Simulation summary

When an O atom (bonded to 2 In and 1 Zn; 2.93 Å from the defect) at an O vacancy (charge 0; the missing O was bonded to 1 In, 1 Ga and 2 Zn; nearest metals In at 1.5 Å, Ga at 1.8 Å, Zn at 2.2 Å, Zn at 2.7 Å and Ga at 3.5 Å) in a-InGaZnO4 (cooling rate 3 K/ps) is calculated with LAK on r²SCAN geometries (remark: such values missed their lab check; a learned potential made the glass; includes a lasting rearrangement of the glass), the nuclear quadrupole coupling constant C_Q of ¹⁷O is 4.89 MHz.

We ran RPBE//r²SCAN+rVV10 on the reaction Al(OCH3)* + 2 F* → Al vacancy + AlF2(OCH3)(g) at a top Al atom (originally bonded to 3 O and 3 F) on fluorinated α-Al2O3(0001) with 15.3×10¹⁴ F/cm² (1.37 nm² supercell) (remark: not checked against measurements) and found that its etch product desorption energy is 2.48 eV.

We ran LDA on r²SCAN+rVV10 geometries on a free-standing (100) film of 6 cation layers cut from polar orthorhombic (Pca21) ZrO2 (polar axis c, 1×2 cell, bare, doped with 2 N for O and 1 O vacancy per 51 Å² cell, dopants in the middle layers) (remark: not checked against measurements; the doped film is only metastable) and found that its ΔE_sol (reactant NH3, product H2O) is 3.098 eV per N and its absolute difference in vacuum-level step between the doped and undoped films is 0.13 eV.

We ran HSE06+rVV10 on r²SCAN+rVV10 geometries on free-standing pristine hexagonal bilayer SiO2 and found that its top filled electronic level, measured from the vacuum level is -9.31 eV and its bottom empty electronic level, measured from the vacuum level is -2.25 eV.

We ran non-spin-polarized r²SCAN+rVV10//rev-vdW-DF2 in VASP on the loss of one H atom from adsorbed CH3CNHC to the Ru(0001) surface, leaving CH3CNC* and H* (remark: the same calculation in rev-vdW-DF2 missed its lab check; these minima needn't be the lowest) and found that its Ea,fwd (from the adjacent pre-TS minimum) is 1.090 eV and its reverse activation energy relative to the adjacent product-side local minimum is 0.880 eV.

We ran PBE0-D3(BJ) on the gas-phase reaction Rh(allyl)(CO)2 + NH3 → Rh(NH2)(CO)2 + propene (remark: not checked against measurements) and found that its ΔH(298 K) of reaction is 111.0 kJ mol⁻¹ and its entropy of reaction at 298 K and 1 bar is 38 J/(mol K).

We ran r²SCAN on a vanadium dopant on a Si site in Co1 Si1 in P213, #198 (remark: not checked against measurements) and found that its E_f − E_f,min for V sites, Co-rich limit bounded by zero native defect formation energy is 0.00 eV, its E_f − E_f,min for V sites, Si-rich limit bounded by zero native defect formation energy is 1.29 eV and its formation energy relative to the most stable V site, at the midpoint of the chemical potential range is 0.00 eV.

When an unsupported Ø 0.85 nm nanowire with [2-1-10] axial orientation, made of C1 W1 in P-6m2, #187 (16-atom W8C8 repeat unit) is calculated with RPBE on rescaled r²SCAN geometries (remark: this method missed its lab check on elements' work functions), the WF is 4.58 eV.

When B1 La1 Ni4 in P6/mmm, #191 (r2SCAN-relaxed structure) is calculated with r²SCAN, the average carrier speed at the Fermi level is 3.88 ×10⁵ m/s.

We ran harmonic transition-state theory on r²SCAN+rVV10//rev-vdW-DF2 on the reaction CH3CH2C(O)CHCHCHCH* + O* → CH3CH2C(O)CCHCHCH* + OH* on Co(0001) (remark: the same calculation in rev-vdW-DF2 missed its lab check on barriers; its magnetic state may differ from rev-vdW-DF2's) and found that its 200 °C forward rate constant per site at unit coverages, log10(k/s⁻¹) is -1.0, its 300 °C forward rate constant per site at unit coverages, log10(k/s⁻¹) is 1.5, its 400 °C forward rate constant per site at unit coverages, log10(k/s⁻¹) is 3.3 and its log10 of the backward rate constant in site⁻¹ s⁻¹ at 300 °C and unit coverages is 0.5.

We ran rev-vdW-DF2 on the reaction Ir(Me-amd)* → Ir(CH3NC(CH3)NCH2)* + H* on Al/Ir-terminated IrAl(110) (Me-amd: N,N'-dimethylacetamidinate) (remark: this method puts whole depositions too far uphill) and found that its ΔEr (each adsorbed species calculated separately) is -0.33 eV.

When SrTiO3 with the perovskite structure ((110) film clamped to the lattice of SrRuO3, space group Cc, pseudocubic axes a ≤ b) is calculated with GGA-PBEsol (remark: the same calculation in r2SCAN+rVV10 missed its lab check; functionals disagree on how polar it is; the cell is polar, so this may be a frozen ferroelectric's response; r2SCAN+rVV10 missed a lab check of how strain shifts anatase's soft mode; omits the quantum motion that keeps real SrTiO3 non-polar), the soft phonon frequency for polarization along a is 35 1/cm, the wavenumber of the soft transverse optical phonon polarised along b is 35 1/cm, the soft-mode frequency along the c axis is 30 1/cm, the soft-mode fraction of the ionic dielectric constant along a is 0.15, the fraction of the b-axis ionic permittivity due to the soft mode is 0.15 and the fractional soft-mode contribution to ε_ion along c is 0.32.

We ran r²SCAN on H interstitial in amorphous In-Zn-O (In:Zn = 2:1) (EF at CBM, ½H2 as reference state, 168-atom structure no. 6) (remark: a learned potential made the glass; not checked against measurements; the trap may ionise in a larger cell; includes a lasting rearrangement of the glass) and found that its formation energy of a hydroxyl with two nearby trapped electrons at the most stable site in charge state -1 is 0.67 eV.

When gaseous Zr(C8H13O3)4 (C8H13O3 has SMILES CC([O-])=CC(=O)OC(C)(C)C) (from the crystal with space group I41/a, 2 formula units per primitive cell) is calculated with rev-vdW-DF2, the μ is 0.00 D, the lowest harmonic frequency is 5 1/cm and the average Zr–O bond length is 2.201 Å.

We ran RPBE//r²SCAN+rVV10 on the ligand transfer F* + SiHCl(CH3)2 → Cl* + SiHF(CH3)2, which hands Cl to a top Zr atom (originally bonded to 6 F) on β-ZrF4 (100) facet (1.54 nm² supercell) (remark: not checked against measurements) and found that its initial-state adsorption energy E_ads (negative values indicate binding) is 0.31 eV, its energy change of reaction, separated reactants to products after desorption is 0.06 eV, its reaction energy with products still adsorbed, relative to the separated reactants is 0.38 eV and its product desorption energy is -0.33 eV.

When an isolated pair of neutral Ag and Hf atoms (lowest electronic state found, relative to the separate atoms) is calculated with scalar-relativistic ωB97M-V (remark: not checked against measurements), the pair interaction energy at an interatomic distance of 0.4 Å is 7617.3 eV, the pair interaction energy at an interatomic distance of 0.45 Å is 5269.4 eV, the pair interaction energy at an interatomic distance of 0.5 Å is 3706.8 eV, the pair interaction energy at an interatomic distance of 0.6 Å is 1983.1 eV, the pair interaction energy at an interatomic distance of 0.7 Å is 1130.2 eV and the pair interaction energy at an interatomic distance of 0.8 Å is 658.2 eV.

We ran r²SCAN on an O atom (bonded to 2 In and 1 Zn at 1.94 to 2.19 Å) in amorphous indium-zinc oxide (1:3 In:Zn) (pristine structure from quench run 2) (remark: such values missed their lab check; a learned potential made the glass) and found that its nuclear quadrupole coupling constant C_Q of ¹⁷O is 2.85 MHz and its EFG tensor asymmetry is 0.71.

When the gas-phase reaction e + Zn(SH) → SH⁺ + Zn + 2e is calculated with r²SCAN-D4//ωB97X-D3(BJ) (remark: not checked against measurements), the minimum energy thermochemically required for the reaction at 0 K is 11.78 eV.

We ran DD-PBE0 on O interstitial in amorphous In-Zn-O (In:Zn = 1:1) (at a site where it rests at charge 0 as a peroxide ion, with O bonded to Zn at 2.16 Å, In at 2.18 Å, In at 2.30 Å, and O bonded to Zn at 2.16 Å, In at 2.16 Å, In at 2.39 Å, Fermi level at the conduction band minimum, against ½O2) (remark: a learned potential made the glass; not checked against measurements, and a related check on crystals missed; a single hole may be bound too weakly; one site in one model; a lower form of another sort isn't counted) and found that its E_form, charge state -1 is 0.52 eV.

When the gas-phase reaction CH3N(CH3)CH2CHNCH3 → CH3N(CH3)CH2CHN + CH3 is calculated with a collision-limit estimate on CCSD(T)//PBE0-D3(BJ) with Lindemann falloff (remark: not checked against measurements), the log10 of the upper limit to the rate constant in s⁻¹ at 300 °C in 100 Pa of N2 is -9.3.

We ran LAK ΔSCF on r²SCAN geometries on an O atom (neighbours Zn at 2.03 Å (which has 4 O), In at 2.10 Å (5 O), In at 2.11 Å (6 O), In at 2.17 Å (6 O); 3.94 Å from the defect) at an O vacancy holding one H (charge -1; as H on metal; the missing O was bonded to 1 In and 3 Zn; nearest metals Zn at 1.6 Å, Zn at 1.8 Å, In at 2.0 Å, Zn at 2.2 Å and Zn at 3.1 Å) in amorphous In-Ga-Zn oxide (In:Ga:Zn = 5:1:6) (remark: not checked against measurements; a learned potential made the glass; it may ionize in a larger cell; metals trap two of the electrons, and in HSE06 such forms are almost never as stable as charge +1; without the cell's charged background, about 0.2 eV higher per unit of positive charge) and found that its O 1s core-level binding energy shift relative to the O average in the defect-free film is -0.13 eV.

When thermal ALD of Ni2Si on Ni-terminated δ-Ni2Si(100) (axes b < a < c) from Ni(iPr-dad)2, then SiCl4, then H2 (doses: 10 Pa for 2 s then 100 Pa for 10 s then 100 Pa for 10 s, with 5 s purges, iPr-dad: 1,4-diisopropyl-1,4-diazabutadiene) is calculated with a mean-field microkinetic model on rev-vdW-DF2 (worse than guessing on published processes) (remark: this model missed its lab check; growth from the precursor alone may be false; the model has no sink for the precursor's carbon, so any that stays limits growth; no sign that the precursor is stable; the precursor may go on decomposing, so the real window may end far lower; the film may be impure; a dose's limit may be the assumed depth at some temperatures), the upper edge of the ALD window within the scanned range of 50 to 400 °C is 400 °C.

We ran transition-state theory on r²SCAN+rVV10 on the reaction MoO2Cl2 → MoO2Cl* + Cl* at a full inhibitor layer of phenol (bound by phenol → C6H5O* + ½ H2; 2.6 per nm²) on pristine Mo(110) (at a gas pressure of 10 Pa, in a 1.54 nm² simulation cell) (remark: not checked against measurements; from a constrained structure, not a true saddle; with estimated vibrations) and found that its log10 of the prefactor of the reaction from the adsorbed state in s⁻¹ at 400 °C is 13.2 and its log k (base 10, k in s⁻¹) for the surface reaction from the adsorbed state at 400 °C is 4.2.

We ran r²SCAN on the S_Si–N_Si complex in Si (charge +1, C3v symmetry, atom: the defect's S, with 3 Si as neighbours) and found that its largest eigenvalue of the on-site force-constant matrix (all other atoms held fixed) is 9.66 eV/Å², its second-largest eigenvalue of the single-atom Hessian (all other atoms frozen) is 9.52 eV/Å² and its smallest eigenvalue of the on-site force-constant matrix with all other atoms held fixed is 5.46 eV/Å².

We ran PBEsol on HSE06 geometries on the point defect Ga_N in Ga1 N1 (charge 0, spin 1, about C3v symmetry, nucleus: Ga with 3 N at 1.96 to 1.97 Å and 1 Ga at 2.22 Å, 2.22 Å from the atom with the most spin) and found that its ⁶⁹Ga nuclear quadrupole coupling eQV_zz/h is -21.4 MHz and its integrated spin magnetization in the atom's Voronoi volume is 0.012 electrons.

When a vacancy of Si in HfSiO4 in I41/amd (net spin 4 μB at charge +2 and 3 μB at charge +1, in a metastable form at charge +1) is calculated with r²SCAN (remark: the same atoms are lower as another defect), the mass-weighted lattice relaxation ΔQ between the +2 and +1 charge states is 5.40 amu^½ Å and the max. atomic displacement, +2/+1 is 0.84 Å.

We ran HSE on interstitial H near the a-Al2O3/a-SiO2 interface (on the a-SiO2 side, 3.5 Å from interface 2, bonds: 1 O at charge +1, 2 Al at charge -1) (remark: one site in one model; its depth differs with its charge) and found that its total spin magnetic moment (q = +1) is 0.00 Bohr magnetons, its distance from the H atom to its nearest bonded neighbor, O, in the +1 charge state is 1.022 Å and its IAO charge of the H atom, charge state +1 is 0.38 e.

When Al on Si's site with added H near the interface of nitrided SiO2 on the polar faces of 4H-SiC (3.1 Å into the 4H-SiC from interface 1, the Si face, (0001), of 4H-SiC against nitrided SiO2) is calculated with HSE (remark: one site in one model; not checked against measurements), the binding energy Eb referenced to an isolated H atom, positive for a bound state, with the defect charge unchanged at 0 is 3.21 eV, the binding energy relative to an isolated H atom (positive if bound) with the Fermi level at the 4H-SiC valence band maximum is 3.21 eV, the hydrogen binding energy referenced to the isolated atom (Fermi energy at the center of the 4H-SiC bandgap, positive if favorable) is 1.85 eV and the binding energy relative to an isolated H atom with the Fermi level at the conduction band minimum of 4H-SiC (positive = bound) is 0.28 eV.

We ran r²SCAN + T-matrix and Boltzmann transport on the point defect Ge_In in In1 N1 (defect charge +1, concentration 1e20 cm⁻³, carrier-phonon scattering not included) (remark: this method missed its lab check on dopants that give free carriers; the defect's scattering is probably a little low) and found that its mean phonon-defect scattering rate τ⁻¹ at a frequency of 0.5 THz is 0.012 ns⁻¹, its mean phonon-defect scattering rate τ⁻¹ at a frequency of 1 THz is 0.19 ns⁻¹, its mean phonon-defect scattering rate τ⁻¹ at a frequency of 1.5 THz is 1.0 ns⁻¹, its mean phonon-defect scattering rate τ⁻¹ at a frequency of 2 THz is 3.5 ns⁻¹, its mean phonon-defect scattering rate τ⁻¹ at a frequency of 3 THz is 30 ns⁻¹ and its mean phonon-defect scattering rate τ⁻¹ at a frequency of 4 THz is 54 ns⁻¹.

When the reaction in which aqueous F⁻ cleaves the Si-H bond of Si(OH)F2-H (explicit solvation by 3 further H2O, 1 mol dm⁻³ etchant, by an associative mechanism) is calculated with ωB97M-V/C-PCM//B3LYP-D4 (remark: this method missed its lab check), the G_rel of the reactant complex (RC) at 25 °C, with the infinitely separated reactants set to zero is 11.6 kJ mol⁻¹, the ΔG(INT) vs. separated reactants (adduct, 25 °C) is -19.6 kJ mol⁻¹, the Gibbs energy of the second transition state relative to the separated reactants (Si-O forms, Si-H breaks and 3 H transfers, 25 °C) is 87.3 kJ/mol and the ΔG(separated reactants → product complex) at 25 °C is -111.0 kJ mol⁻¹.

We ran r²SCAN+rVV10//rev-vdW-DF2 on CH3CH2CH2 on Si-terminated CoSi2(111) (remark: the same calculation in rev-vdW-DF2 missed its lab check) and found that its formation energy ΔEf with respect to gaseous CH4 and H2 is 1.39 eV.

We ran vdW-DF2 on trisilylamine adsorbed on bare Pt(111) (coverage 0.94 per nm², reacted: split into Si3NH3 (on Pt) and 6 × H (on Pt), 6 Si-H bonds opened) (remark: the same calculation in r2SCAN+rVV10 missed its lab check) and found that its reaction energy for chemisorption from the gas, with reaction at the surface (negative = exothermic) is -3.24 eV.